Simulation summary

Q: What does DFT-LDA give for MgCdZn2S3Se (Cm)?
A: The static permittivity is 8.8.

Q: What does r²SCAN+D3(BJ) give for CaSnF6 (P312)?
A: The static permittivity is 5.4.

Q: What does DFT (PBEsol) give for Ag3ScCl6 (R-3, #148)?
A: The static permittivity is 11.8.

Q: What does DFT (PBEsol) give for ScAlPAs (R3m, #160) (+1% biaxial strain in the (11-20) plane, other dimensions held)?
A: The static permittivity is 13.0.

Q: What does DFT (PBEsol) give for CuAgSiSe3 (P21) (remark: doubtful)?
A: The static permittivity is 13.1.

Q: What does r2SCAN meta-GGA give for BaSeBr (Immm, #71) (on the lattice of BaSeI)?
A: The static permittivity is 9.4.

Q: What does r2SCAN meta-GGA give for BeCdSeTe (Cc, #9)?
A: The static permittivity is 10.0.

Task: estimate the DFT (PBEsol) result for AcBr2I (Cmcm, #63).
Answer: static permittivity 10.4

Task: estimate the DFT (PBEsol) result for Sn2HfSiO8 (C2/m, #12).
Answer: static permittivity 25.1

Q: What does r2SCAN meta-GGA give for Be2CuAlS4 (I-42m, #121)?
A: The static permittivity is 7.8.

Task: estimate the r2SCAN meta-GGA result for BaSb2B2O7 (R32, #155).
Answer: static permittivity 13.5

Q: What does PBEsol+D4 give for Na2MgSiSe4 (I-42m)?
A: The static permittivity is 12.0.

Task: estimate the DFT (PBEsol) result for CsRbNaAlH6 (F-43m, #216) (+0.5% biaxial strain in the (001) plane).
Answer: static permittivity 8.8

Q: What does r2SCAN meta-GGA give for Mg3CdS4 (R-3m) (on the lattice of Mg3ZnS4)?
A: The static permittivity is 14.0.

Q: What does r2SCAN meta-GGA give for PoAl2S4 (I4/m, #87)?
A: The static permittivity is 11.7.

Q: What does DFT (PBEsol) give for CaAgAsO4 (I-4)?
A: The static permittivity is 7.8.